Crystal & Symmetry & Functional & Remark & Energy relative to the P3m1 order with 13% unlike pairs [meV/atom] \\
\hline
rhombohedral WSSe & R3m, #160 & r2SCAN+rVV10 & doubtful: it includes the strain energy of another functional's geometry & -4.439 \\